CrB-type zirconium cobalt; r2SCAN; calculated bandgap: 0.00 eV
AlBiY2O6 (Cmc21); HSE06; calculated bandgap: 4.53 eV